tetragonal Y2CuZn7 [P-4m2] / DFT-r2SCAN / field gradient Vzz (Y) 2.92 ×10²¹ V/m² / field gradient's asymmetry (Y) 0.17 / field gradient Vzz (Cu) -1.20 ×10²¹ V/m² / field gradient's asymmetry (Cu) 0.00 / quadrupole coupling size (Cu) 6.41 MHz / highest NQR line (Cu) 3.20 MHz